Computed values

Within PET-OMat-S (machine-learned potential), Ge₅Sn₃ [No. 6] (under 1 GPa) is found to have an average volume per atom of 27.9 Å³ per atom. CdMnSSe [Cm] (-1.5% biaxial strain in the (001) plane) was studied in optB88-vdW, where its average volume per atom equals 25.4 Å³ per atom.